Calculated properties

[DFT-LDA] Y–Ge co-doped polar o-phase ZrO2 (Pca2_1) with Y on 6.25% and Ge on 3.12% of cation sites, compensated by vacancies on 1.56% of O sites, zero stress, single Zr29Y2GeO63 SQS, homogeneous polarization switching via Pbcm, O ions crossing the cation planes (remark: not checked against measurements): ferroelectric switching barrier = 122.9 meV per formula unit, energy of the switched state referenced to the as-built state, dopants staying on the same sites = 6.0 meV per formula unit, spontaneous polarization P_s (half the switched charge along c) = 70.1 μC cm⁻²
[r2SCAN+rVV10] isolated Ta atom on free-standing monolayer 1H-MoS2 with one ring bounded by three vacant S columns (remark: not checked against measurements; leaving the opening costs more): penetration barrier through the sheet from the landing site = 2.25 eV, through-sheet diffusion barrier from the deepest site = 2.29 eV
[optB88-vdW//r2SCAN+rVV10] Cu(111) (clean surface), reaction [C6H6N]* + HfCp2Cl2 → Cl* + [C6H6N]Hf(C5H5)2Cl (HfCp2Cl2 = dichlorobis(cyclopentadienyl)hafnium) at a full inhibitor layer of aniline (bound by aniline → C6H6N* + ½ H2; 5.4 per nm²), 1.48 nm² periodic slab model (remark: not checked against measurements; a surface atom is drawn up, over an unknown barrier): reaction energy from the separated reactants to the adsorbed products = 0.04 eV, reaction energy from the separated reactants to the separated products = 1.42 eV
[r2SCAN+rVV10] a free-standing (-111) film of 5 cation layers cut from monoclinic (P21/c) Hf0.5Zr0.5O2, Hf and Zr in alternate planes, with 1 × (O added as a peroxide) on each face per 44 Å² cell (remark: not checked against measurements): surface stress f_xx (x along the 6.73 Å cell edge, tensile > 0) = 2.17 N/m, diagonal component of the surface stress tensor perpendicular to the 6.73 Å lattice vector (tension taken as positive) = 0.56 N/m, magnitude of the shear component of the surface stress along the 6.73 Å axis = 0.94 N/m
[r2SCAN meta-GGA] added Cu atom in a-SrTiO3, net charge +2, mean of per-cell minimum-energy sites (remark: this method missed its lab check; a learned potential made the glass): minimum interatomic distance to Cu = 1.93 Å
[RPBE ΔSCF on r2SCAN+rVV10 geometries] bare RuAl(110) surface, surface Ru atom (bonded to 6 Al and 4 Ru, and to O and Ru of the adsorbate; 0.1 Å below the adsorbate-free surface's top heavy atom; one of 2 alike) beside reacted RuO4 (split into O2Ru (on Al and Ru) and 2 × O (on Al and Ru)), θ = 1.00 nm⁻² (remark: its lab check passed, but had no case like this; its calibration, in a metal, may not carry over; other products may be lower): Ru 3d5/2 core-level binding energy relative to E_F (calibrated against one experimental peak) = 279.03 eV
[r2SCAN meta-GGA] tetragonal CuAl2 (copper dialuminide) (space group I4/mcm, No. 140), freestanding 3-nm-thick (101)-oriented thin film, slab of 48 atomic layers cleaved to leave Al 0.34 Å above the underlying Cu plane on each face: N(E_F) = 0.310 states/(eV atom)
[ωB97M-V//ωB97X-D3(BJ)] gas-phase dissociative ionization e⁻ + InMeI → InI⁺ + CH3 + 2 e⁻ (remark: not checked against measurements): 0 K thermochemical threshold energy = 9.45 eV
[r2SCAN with HSE06 band edges] orthorhombic Si2ON2 (disilicon dinitride oxide) (space group Cmc21, No. 36), vanadium at the Si position, under the most favourable growth conditions for the dopant, Δμ_V = -1.68 eV and Δμ_Si = -1.69 eV relative to the elemental phases (remark: not checked against measurements): defect formation energy at the valence band maximum (q = +1) = -0.27 eV, defect formation energy at the valence band maximum (q = 0) = 1.81 eV, defect formation energy at the valence band maximum (q = -1) = 5.45 eV, defect formation energy at the valence band maximum (q = -2) = 11.88 eV, formation energy for E_F in the middle of the band gap = 1.81 eV
[rev-vdW-DF2] clean Si(001)-2×1, band of the symmetric stretch of H bonded to two Si (one mode per cell) at the reacting site after the step Si2H6(g) → Si2H5* + H* (at the two atoms of one dimer (bare Si and bare Ge)), 2.4 nm² cell (remark: not checked against measurements; the product may have lower forms): infrared intensity per cell for polarization perpendicular to the surface = 12 km/mol
[transition-state theory on optB88-vdW//r2SCAN+rVV10] bare TiN(100) surface, (1-ethyl-1,4-cyclohexadiene)(ethylbenzene)ruthenium adsorbed on a full inhibitor layer of butylphosphonic acid (bound by BuPO3H2 → PC4H10O3* + ½ H2; 5.6 per nm²), less one molecule per cell,, 1.78 nm² supercell, gas pressure 10 Pa (remark: not checked against measurements; its electronic state is in doubt; with estimated vibrations): log10(equilibrium coverage) of the molecularly adsorbed species at 250 °C, as a fraction of sites and with reactions neglected = -8.5
[rev-vdW-DF2] CH2OH* on the Si-terminated RhSi(011) surface (MnP structure type, axes b < a < c): net charge of the adsorbed species by Bader analysis = -0.62 e, adsorption-induced work function shift Δφ for a surface area of 1.58 nm² per adsorbate = 0.21 eV, highest harmonic vibrational frequency of the adsorbate = 3509 cm⁻¹